Task: estimate the PBEsol result for Sn₂GeSiO₈ (P2/m) (-3% biaxial strain in the (001) plane, other dimensions held).
Answer: lowest zone-center optical phonon frequency (negative if imaginary) 117.1 cm⁻¹, relative permittivity ε_r (electronic contribution, averaged over directions) 4.067 and mean long-wavelength refractive index 2.017

Q: What does LDA give for RuCo₂PtAl₄ (Cmmm)?
A: The lowest zone-center optical phonon frequency (negative if imaginary) is 120.2 cm⁻¹.

Q: What does PET-OMat-S (machine-learned potential) give for thortveitite-type Mg₂As₂O₇ (C2/m) (+3% biaxial strain in the (010) plane)?
A: The lowest zone-center optical phonon frequency (negative if imaginary) is -75.35 cm⁻¹.

Task: estimate the rVV10 result for In₄TeSeS₂ (P3m1).
Answer: lowest zone-center optical phonon frequency (negative if imaginary) 20.15 cm⁻¹

Task: estimate the PET-MAD-S 1.6 (machine-learned potential) result for Hg4SSeTe2 (Cm).
Answer: lowest zone-center optical phonon frequency (negative if imaginary) 14.44 cm⁻¹

Task: estimate the PBE+D3(BJ) result for Ga4Te2SeS (P3m1) (+2.4% biaxial strain in the (0001) plane).
Answer: lowest zone-center optical phonon frequency (negative if imaginary) 21.91 cm⁻¹

Task: estimate the PET-OMat-S (machine-learned potential) result for MoWNi (P3m1).
Answer: lowest zone-center optical phonon frequency (negative if imaginary) 43.01 cm⁻¹

Task: estimate the r2SCAN result for LaCu₂ (P6/mmm).
Answer: lowest zone-center optical phonon frequency (negative if imaginary) 107.5 cm⁻¹

Q: What does PET-OMAD-S (machine-learned potential) give for ScGaSb₂ (P3m1) (on the lattice of AlGaSb2)?
A: The lowest zone-center optical phonon frequency (negative if imaginary) is -28.83 cm⁻¹.

Task: estimate the r2SCAN result for rock-salt InAs (Fm-3m) (+1.6% biaxial strain in the (111) plane, other dimensions held).
Answer: lowest zone-center optical phonon frequency (negative if imaginary) 99.31 cm⁻¹

Q: What does rev-vdW-DF2 give for B₂CO (P3m1)?
A: The lowest zone-center optical phonon frequency (negative if imaginary) is 276.4 cm⁻¹.

Q: What does PET-MAD-S 1.6 (machine-learned potential) give for ordered Sn₀.₂₅Si₀.₂₅Ge₀.₅ (P-4m2) (-3% uniaxial strain along [100])?
A: The lowest zone-center optical phonon frequency (negative if imaginary) is 74.99 cm⁻¹.

Q: What does MACE-MPA-0 (machine-learned potential) give for Cd₂Zn₃Se₃Te₂ (R3m)?
A: The lowest zone-center optical phonon frequency (negative if imaginary) is 23.23 cm⁻¹.

Task: estimate the PET-OMat-S+D3(BJ) (machine-learned potential) result for In₂Ga₄AlP₇ (Imm2).
Answer: lowest zone-center optical phonon frequency (negative if imaginary) 48.91 cm⁻¹

Q: What does EDIP (force field) give for Si (Ia-3)?
A: The lowest zone-center optical phonon frequency (negative if imaginary) is 97.07 cm⁻¹.

Task: estimate the r2SCAN result for In₄P₂AsSb (P-4m2) (at 8 GPa).
Answer: lowest zone-center optical phonon frequency (negative if imaginary) 27.30 cm⁻¹

Task: estimate the MACE-MPA-0 (machine-learned potential) result for KSrNb₂O₆ (P4/mmm).
Answer: lowest zone-center optical phonon frequency (negative if imaginary) 68.53 cm⁻¹

Task: estimate the GFN1-xTB (tight binding) result for zinc-blende GaAs (+1.5% biaxial strain in the (001) plane).
Answer: lowest zone-center optical phonon frequency (negative if imaginary) 206.6 cm⁻¹

Task: estimate the optB88-vdW result for HfPtS₄ (P2/m).
Answer: lowest zone-center optical phonon frequency (negative if imaginary) -75.78 cm⁻¹

Task: estimate the SevenNet-l3i5 (machine-learned potential) result for CdGa₂O₄ (Cc).
Answer: lowest zone-center optical phonon frequency (negative if imaginary) 48.57 cm⁻¹

Q: What does rigid-ion Morse (force field) give for B1 ZnO (+0.5% biaxial strain in the (001) plane)?
A: The lowest zone-center optical phonon frequency (negative if imaginary) is 311.9 cm⁻¹.

Task: estimate the PBEsol result for hexagonal ZnTe (P6₃mc) (-2% uniaxial strain along [0001]).
Answer: lowest zone-center optical phonon frequency (negative if imaginary) 36.84 cm⁻¹

Q: What does PBE give for an atomically thin sheet of BiSbSe₂Te (+3% biaxial strain in its plane)?
A: The lowest zone-center optical phonon frequency (negative if imaginary) is 39.13 cm⁻¹.

Task: estimate the PBEsol result for ordered Cs₀.₅Rb₀.₅I (P-3m1).
Answer: lowest zone-center optical phonon frequency (negative if imaginary) 44.22 cm⁻¹ and relative permittivity ε_r (electronic contribution, averaged over directions) 2.883